CCSD(T)//ωB97X-D3(BJ) gives the vapor-phase conversion of W(CO)5 into WH(CH3)(CO)5 via CH4 oxidative addition (remark: the same calculation in ωB97M-V missed its lab check on activation energies; its basis overbinds saddles with such heavy atoms, so the barrier is probably too low) an activation enthalpy at 298 K (from separated reactants, singlet path) of 66.0 kJ/mol.

r²SCAN-D4//ωB97X-D3(BJ) predicts that the protolytic elimination of C2H6 from Ga(C2H5)3 + CH3OH to form Ga(C2H5)2(CH3O) in the gas phase (remark: the same calculation in ωB97M-V missed its lab check on activation energies) has an activation enthalpy at 298 K (from separated reactants, singlet path) of 11.0 kJ/mol.

r²SCAN-D4//PBE0-D3(BJ) predicts that the gas-phase reaction AlH2(NMe2) → AlH + HNMe2 (remark: not checked against measurements; the program warned about an electronic state) has an activation enthalpy at 298 K (one step) of 259.1 kJ/mol.

r²SCAN-D4//ωB97X-D3(BJ) gives SnCl2 + SiH3 → SnCl + SiH3Cl (abstraction, gas phase) (remark: the same calculation in ωB97M-V missed its lab check on activation energies) an activation enthalpy at 298 K (from separated reactants, doublet path) of -41.2 kJ/mol.

PBE0-D3(BJ)//ωB97X-D3(BJ) gives the protolytic elimination of HCl from SiHCl3 + HI to form SiHCl2I in the gas phase (remark: the same calculation in ωB97M-V missed its lab check on activation energies) an activation enthalpy at 298 K (from separated reactants, singlet path) of 144.2 kJ/mol.

PBE0-D3(BJ)//ωB97X-D3(BJ) predicts that the gas-phase reaction Al(CH3)3 + Si(OOH)(OSiH3)3 → Al(OOSi(OSiH3)3)(CH3)2 + CH4 (second reactant: a molecular model of a hydroperoxide; surface modeled: silica) (remark: not checked against measurements; another of the model's groups binds in the highest saddle, which may lie too low) has an activation enthalpy at 298 K (from separated reactants, singlet path) of -51.9 kJ/mol.

PBE0-D3(BJ)//ωB97X-D3(BJ) gives the vapor-phase ligand metathesis of SiH(CH3)3 with AlCl3 giving SiHCl(CH3)2 and Al(CH3)Cl2 (remark: not checked against measurements) an activation enthalpy at 298 K (from separated reactants, singlet path) of 96.3 kJ/mol.

r²SCAN-D4//ωB97X-D3(BJ) gives the gas-phase reaction NH3 + Si(OCH3)(OSiH3)3 → CH3OH + Si(NH2)(OSiH3)3 (second reactant: a molecular model of a methoxy group; surface modeled: silica) (remark: not checked against measurements) an activation enthalpy at 298 K (from separated reactants, singlet path) of 119.7 kJ/mol.

optB88-vdW//PBE0-D3(BJ) gives the gas-phase reaction Al(iPr-amd)I2 → AlHI2 + CH3CH(CH3)NC(CH3)NC(CH3)CH3 (iPr-amd: N,N'-diisopropylacetamidinate) (remark: the same calculation in ωB97M-V missed its lab check on main-group barriers; the saddle lies below the separated products; a bond opens before this saddle, over an unknown barrier) an activation enthalpy at 298 K (one step) of 160.9 kJ/mol.

ωB97M-V//ωB97X-D3(BJ) predicts that the protonolysis reaction TiBr4 + HN(CH3)2 → Ti(N(CH3)2)Br3 + HBr in the gas phase (remark: this method missed its lab check on activation energies) has an activation enthalpy at 298 K (from separated reactants, singlet path) of 40.2 kJ/mol.

r²SCAN-D4//ωB97X-D3(BJ) predicts that the vapor-phase ligand metathesis of NbCl5 with SiH2I2 giving NbCl4I and SiH2ClI (remark: not checked against measurements) has an activation enthalpy at 298 K (from separated reactants, singlet path) of 69.9 kJ/mol.

PBE0-D3(BJ) predicts that the gas-phase reaction Se(NEt2)2 → Se(NHEt)(NEt2) + C2H4 (remark: not checked against measurements) has an activation enthalpy at 298 K (one step) of 255.0 kJ/mol and an activation entropy at 298 K and 1 bar (one step) of 0 J/(mol K).